Simulation summary

Crystal  Symmetry  Theory  Theoretical band gap [eV]
C₈H₄BrN₂OTl  P2₁/c, No. 14  HSE06  3.02